Calculated properties

Calculations on Ba2Ag2Al (space group C2/c) with r2SCAN yield a barium 5p occupation number per atom of 6.0, an EF-referenced center of mass of the occupied Ba 5p partial DOS of -14.20 eV, a silver 4d occupation number per atom of 9.9, an EF-referenced center of mass of the occupied Ag 4d partial DOS of -4.99 eV, an aluminum 3p occupation number per atom of 3.1 and an EF-referenced center of mass of the occupied Al 3p partial DOS of -1.50 eV. Calculations on BaAg2Ga2 (space group I4/mmm) with r2SCAN yield a ρ × λ (worst axis) of 20.8 ×10⁻¹⁶ Ω m². Calculations on HgCoBr4 (space group P-42c) with r²SCAN+U+rVV10 yield an effective DOS Nv (T = 300 K) of 2.9e+19 cm^-3, a ΔE to next VB (same spin) of 0.00 eV and a magnitude of the VBM offset between spin channels of 0.07 eV. Calculations on YCuAuSi2 (space group I-4m2) with r2SCAN yield a DOS at EF of 0.20 per eV per atom. With r²SCAN shifted to the HSE06 gap, we obtain for K3TlY2O6 (space group C2/m) a refractive index at 589 nm normal to the ab plane of 1.90, a nb(589 nm) of 2.03 and a refractive index for 589 nm light polarised parallel to the a-axis of 2.03. With r2SCAN, we obtain for AgTeO4 (space group P2_1/c) a shear modulus of 67.9 GPa, a Young's modulus E of 173 GPa, a ν of 0.27, a theoretical density of 6.97 g/cc, a K of 111 GPa and an elastic anisotropy (universal index) of 2.0. With r²SCAN+rVV10, we obtain for C36H38N4O2 (space group C2) a nitrogen 2p occupation number per atom of 3.7 and an occupied N 2p band center relative to the valence band maximum of -4.89 eV. Calculations on Fe2Ni (space group Immm) with r2SCAN yield a DOS at EF of 0.53 per eV per atom.